Computed values

1. 4H-SiC in P63mc, hexagonal, H_{i}–N_{C} complex, C_k site, net magnetic moment 0 μB when the charge is +2 and 1 μB when it is +1: hybrid DFT (HSE06) (remark: it has rearranged away from the named sites; one charge is never the lowest (negative U); the pair isn't bound at some charges) (2+/+) charge transition level above the VBM 1.95 eV, (2+/+) charge transition level below the CBM 1.20 eV
2. Al in Fm-3m, Si migration by the vacancy mechanism, path: the lowest for long-range travel, on Al's site, paired with a vacancy of Al: DFT (PBEsol) (remark: a rival form or path lies close; this method missed its lab check) migration energy Em at ΔV/V0 = -1.5% (hydrostatic) 0.571 eV, migration energy Em at ΔV/V0 = +1.5% (hydrostatic) 0.523 eV, minimum hopping barrier among orientations at ε_biaxial = -2% in the (111) plane 0.551 eV, minimum hopping barrier among orientations at ε_biaxial = +2% in the (111) plane 0.486 eV, lowest migration barrier over all orientations with uniaxial stress along [100] giving -1% strain 0.541 eV, lowest migration barrier over all orientations with uniaxial stress along [100] giving +1% strain 0.513 eV
3. dissociation of SiIN(C(CH3)(NCH3))(CH3)* into SiN(C(CH3)(NCH3))(CH3)* and I* on Co/Si-terminated CoSi(100): rev-vdW-DF2 (remark: not checked against measurements; an adsorbate has partly split; close to its periodic image, so may depend on the cell's size) ΔE_rxn (species adsorbed separately) 0.14 eV
4. gas-phase ligand exchange MoH2Cp2 + AlCl3 → MoHCp2Cl + AlHCl2: ωB97X-D3(BJ) Al-H distance (new bond, second product) 1.56 Å, Al–H Mayer bond order in the second product (new bond) 0.96, Al Hirshfeld charge (product 2) 0.54 e
5. (101) face of alpha-cristobalite SiO2 carrying 4.9 hydroxyls per square nanometre as single silanols, O atom (bonded to O and Si of the surface) of reacted atomic O (turned into HO2 (with OH from the slab, on Si)), coverage 0.61 × 10¹⁴ cm⁻²: r²SCAN on r²SCAN+rVV10 geometries (remark: other products may be lower; less sure, as electrons probably drifted into a level that the hole pulls down) QTAIM charge of O in the presence of the core hole, including the hole's charge -0.41 e, extra electrons in the adsorbate's Bader volumes with the core hole relative to the ground state (overestimate of charge transfer) 0.60
6. isolated neutral N–Hg atom pair, state: lowest found, energy reference: free atoms: scalar-relativistic Hartree-Fock (remark: not checked against measurements) energy relative to the separated atoms at R = 0.2 Å 8791.0 eV, energy relative to the separated atoms at R = 0.25 Å 5453.0 eV, energy relative to the separated atoms at R = 0.3 Å 3555.9 eV, energy relative to the separated atoms at R = 0.35 Å 2391.8 eV, energy relative to the separated atoms at R = 0.4 Å 1669.2 eV, energy relative to the separated atoms at R = 0.45 Å 1202.6 eV
7. parallel-plate capacitor of wurtzite-type ZnO(0001) with both Al(111) plates grounded, 8 cation planes thick, fcc Al strained to fit the film, single domain: LDA on r²SCAN+rVV10 geometries (remark: not checked against measurements; an electrode reconstructed; an interface reacted; sensitive to the k-mesh; carriers spilled into the film in r2SCAN+rVV10, so barriers and fields reflect a pinned band edge, not the interface) out-of-plane internal field E_int in the film (positive if parallel to the polarization) 0.1 MV/cm
8. clean m-HfO2(001), surface Hf atom (bonded to 4 O, and to Cl of the adsorbate; 0.5 Å below the adsorbate-free surface's top heavy atom) beside reacted MoO2Cl2 (split into ClMoO2 (on Hf and O) and Cl (on Hf)), coverage 0.95 × 10¹⁴ cm⁻²: r²SCAN ΔSCF on r²SCAN+rVV10 geometries (remark: its lab check passed, but had no case like this; the surface is metastable, as it has a lower form; other products may be lower; less sure for a transition metal in a compound) Hf 4f7/2 core-level shift with respect to the substrate line 0.17 eV, Hf 4f7/2 CLS in the initial-state approximation, relative to the substrate peak 0.04 eV, Hf 4f7/2 core-level shift from the substrate line (final-state part only) 0.13 eV
9. the reaction Si2H6* + Cl* → SiH3SiH2* + HCl* on Si-terminated tetragonal MoSi2(112): RPBE//rev-vdW-DF2 (remark: not checked against measurements) ΔE_rxn (species adsorbed separately) 0.57 eV
10. gas-phase dissociative ionization e⁻ + SnMe3(NEt2) → SnMe2(NEt2) + CH3⁺ + 2 e⁻: ωB97M-V//ωB97X-D3(BJ) (remark: not checked against measurements) 0 K thermochemical limit for the reaction 12.60 eV
11. amorphous In-Ga-Zn oxide (In:Ga:Zn = 3:1:1), O atom (of those within 4 Å) whose 1s level changes most at an O vacancy (charge 0): r²SCAN with half a core hole (remark: such values missed their lab check; a learned potential made the glass; some sites may ionize in a larger cell; some sites include a lasting rearrangement of the glass) O K-edge XAS centroid (528–548 eV, 1 eV broadening, calibrated to the measured ZnO peak, averaged over 16 sites) 538.57 eV, center of gravity of the O K-edge absorption spectrum between 528 and 548 eV (broadened by 1 eV, calibrated against the measured peak of ZnO, lowest of 16 sites) 538.11 eV, center of gravity of the O K-edge absorption spectrum between 528 and 548 eV (broadened by 1 eV, calibrated against the measured peak of ZnO, highest of 16 sites) 539.07 eV, 1σ scatter in the centre of gravity of the oxygen K-edge absorption among 16 sites 0.30 eV, site-averaged O K-edge XANES centroid for O coordinated by 3 In (3 sites, range 528–548 eV, broadening 1 eV, aligned to the experimental ZnO peak) 538.44 eV, centre of gravity of the oxygen K-edge absorption spectrum in the range 528–548 eV (broadened by 1 eV, calibrated to the experimental ZnO peak), mean for the 3 sites with 3 In and 1 Ga nearest neighbours 538.25 eV
12. amorphous In-Zn oxide (In:Zn = 1:3), O atom (bonded to 1 In and 3 Zn; 3.39 Å from the defect) at interstitial H (charge -1; as a hydroxyl; nearest metals In at 2.4 Å, Zn at 2.5 Å, Zn at 2.6 Å, Zn at 2.8 Å and Zn at 2.9 Å): DFT (r2SCAN) (remark: such values missed their lab check; a learned potential made the glass; it may ionize in a larger cell; metals trap two of the electrons, and in HSE06 such forms are almost never as stable as charge +1; includes a lasting rearrangement of the glass; the sign means little, as η is near 1) nuclear quadrupole coupling constant C_Q of ¹⁷O -2.02 MHz, asymmetry parameter η of the electric field gradient tensor 0.97
13. a-InGaZnO4 (cooling rate 3 K/ps), Ga atom (bonded to 5 O; 2.23 Å from the defect) at an O vacancy holding one H (charge -1; as H on metal; the missing O was bonded to 1 In, 1 Ga and 2 Zn; nearest metals Zn at 1.6 Å, Zn at 1.9 Å, Ga at 2.2 Å, In at 2.6 Å and Ga at 3.0 Å): LAK on r²SCAN geometries (remark: such values missed their lab check; a learned potential made the glass; metals trap two of the electrons, and in HSE06 such forms are almost never as stable as charge +1) C_Q(⁷¹Ga) 21.3 MHz
14. isolated neutral Mg–Ca atom pair, head-on impact, CM-frame energies, lowest electronic state obtained: scalar-relativistic LDA (remark: not checked against measurements) r_min at 1000 eV 0.4165 Å, r_min at 3000 eV 0.255 Å
15. gas-phase DEA channel CH2FCHF2 + e⁻ → CH2FCF2⁻ (as loosely bound fragments) + H, parent molecule: 1,1,2-trifluoroethane: PBE0-D3(BJ)//ωB97X-D3(BJ) (remark: not checked against measurements) 0 K thermochemical limit for the reaction 2.07 eV
16. substrate-free ZrO2 film with a thickness of 6 cation layers, cut parallel to the (100) plane of the polar Pca21 crystal, polar axis c, 1×2 cell, bare, doped with 1 Ti for Zr per 51 Å² cell, dopants in the second cation layer: r²SCAN+rVV10 (remark: not checked against measurements; the doped film is only metastable) solution energy E_sol referenced to rutile-phase TiO2 and monoclinic ZrO2 0.037 eV per Ti, vacuum-level step change ΔΔE_vac (doped minus undoped, dopant side minus opposite side) -0.01 eV
17. individual Ti atom on the (100) surface of Cu, not reacted with the substrate: RPBE (remark: the same calculation in r2SCAN+rVV10 missed its lab check) binding energy relative to the free atom (positive = bound) 3.08 eV
18. sinoite (Si2N2O), Cu_{Si} defect, charge 0, spin 3/2, about C1 symmetry, nucleus: N with 2 Si at 1.71 Å and 1 Cu at 1.88 Å, 1.88 Å from the atom with the most spin: DD-PBE0 on HSE06 geometries isotropic hyperfine parameter A_iso of ¹⁴N 14.7 MHz, ¹⁴N dipolar HFCC A_dip (A∥ = A_iso + 2A_dip) 5.86 MHz, CQ(¹⁴N) 2.26 MHz, ∫(ρ↑ − ρ↓) dV over the atom's Voronoi cell 0.435 electrons
19. diamond-cubic Ge, Mg_{i} defect, in the q = +2 charge state: DFT (PBEsol) separation between the magnesium atom and each of its 4 nearest germanium atoms 2.62 Å, interatomic distance r between Mg and its 5th–10th closest Ge atoms 2.90 Å
20. a free-standing (01-12) film of 8 cation layers cut from α (corundum, R-3c) Ga2O3, indexed on a 5.0 × 5.0 × 13.4 Å cell, bare: r²SCAN+rVV10 (remark: this method missed its lab check) bulk-referenced out-of-plane strain between cation planes 1 and 2 (labeled from the surface, two-face average) -10.2 %, bulk-referenced out-of-plane strain between cation planes 2 and 3 (labeled from the surface, two-face average) 3.2 %, bulk-referenced out-of-plane strain between cation planes 3 and 4 (labeled from the surface, two-face average) -1.3 %, bulk-referenced out-of-plane strain between cation planes 4 and 5 (labeled from the surface, two-face average) 0.1 %
21. the reaction CHCHC(O)CHCHCCH* → CHCHC(O)CHCHC* + CH* on Mo(110): harmonic transition-state theory on rev-vdW-DF2 (remark: this method missed its lab check on barriers) log10(k1/s⁻¹), forward step, T = 200 °C 6.0, log10(k1/s⁻¹), forward step, T = 300 °C 7.3, log10(k1/s⁻¹), forward step, T = 400 °C 8.2, 300 °C reverse rate constant per site at unit coverages, log10(k/s⁻¹) 2.4
22. gas-phase dissociative electron attachment e⁻ + SiF(NHMe) → SiF + NHMe⁻: PBE0-D3(BJ)//ωB97X-D3(BJ) (remark: not checked against measurements) 0 K thermochemical limit for the reaction 3.99 eV
23. splitting of a free CuCl(NH3) molecule into neutral Cu(NH3) and Cl fragments: CCSD(T)//ωB97X-D3(BJ) (remark: not checked against measurements) dissociation energy at 0 K 5.08 eV
24. substitutional Bi on the N site (Bi_N) in freestanding monolayer h-BN: dielectric-dependent range-separated hybrid r²SCAN (remark: the conduction band edge is a weakly bound state; such values missed their lab check) (+/0) charge transition level below the CBM 6.16 eV, (0/-) charge transition level below the CBM 1.03 eV
25. atomic F adsorbed on bare anatase TiO2(001), coverage of 0.78 × 10¹⁴ cm⁻²: r²SCAN+rVV10 (remark: the real surface's reconstruction is left out; a bond of the surface opens) length of the shortest adsorbate-to-surface F-Ti bond 1.78 Å
26. Sr-Sn co-doped wurtzite GaN with 12.5% Sr and 12.5% Sn on the cation sites, cell and ions relaxed to zero stress, single Ga36Sr6Sn6N48 SQS cell: hybrid DFT (HSE06) (remark: this method missed its lab check) calculated energy gap (counting any defect levels) 1.33 eV
27. interstitial H in the Si4O5N2/Si(001) interface region, 8.2 Å into Si, measured from interface 2, 2 Si bonds (q = +1), 1 Si bonds (q = -1): TASK (remark: one site in one model; the same calculation in HSE06 missed its lab check) effective Hubbard correlation energy U of the defect at charge 0 -0.01 eV
28. perovskite SrHfO3, (111) film at +2% biaxial strain, space group P21/c, pseudocubic axes a ≤ b ≤ c: PBEsol on r²SCAN+rVV10 geometries (remark: not checked against measurements) average strontium Born charge along a 2.52 e, average Z*bb(Sr) 2.52 e, average Born effective charge of Sr along the c axis 2.48 e, average hafnium Born charge along a 5.72 e, average Z*bb(Hf) 5.72 e, average Born effective charge of Hf along the c axis 5.73 e
29. non-crystalline In-Zn oxide of metal composition In:Zn = 1:1, Zn atom (bonded to 4 O; 3.69 Å from the defect) at an O vacancy (charge 0; the missing O was bonded to 2 In and 1 Zn; nearest metals In at 1.7 Å, Zn at 1.7 Å, In at 1.8 Å, Zn at 3.4 Å and Zn at 3.5 Å): LAK on r²SCAN geometries (remark: such values missed their lab check; a learned potential made the glass) QCC C_Q for Zn-67 -20.4 MHz
30. amorphous 3:2:1 indium-gallium-zinc oxide, O atom (bonded to 2 In, 1 Ga and 1 Zn at 1.87 to 2.22 Å), defect-free, melt-quenched sample 2: DFT (r2SCAN) (remark: such values missed their lab check; a learned potential made the glass) nuclear quadrupole coupling constant C_Q of ¹⁷O -1.33 MHz, asymmetry parameter η of the electric field gradient tensor 0.52
31. (0001) face of ruthenium with 25% of its hcp hollows filled by oxygen in a 2×2 superstructure, O atom (bonded to C, and to Ru of the surface) of intact adsorbed COS, coverage 0.99 × 10¹⁴ cm⁻²: r²SCAN ΔSCF on r²SCAN+rVV10 geometries (remark: not checked against measurements; partly dissociated, with a bond stretched by over 18%; at best metastable, as a reacted form is lower) O 1s BE shift (after adding the work function of the surface without adsorbates, reference: O attached to C in COS vapor) -4.71 eV, initial-state O 1s chemical shift referenced to C-bonded O in the free COS molecule, after adding the surface's pre-adsorption work function -0.83 eV, final-state component ΔE_final of the O 1s shift from O bonded to C in COS gas, after addition of the work function of the surface without adsorbate -3.88 eV
32. zinc blende Al0.67Sc0.33N doped with 16.7% La on the cation sites, cell and ions relaxed to zero stress, single Al24Sc16La8N48 SQS cell: DFT (PBEsol) (remark: not checked against measurements) lattice constant a 4.707 Å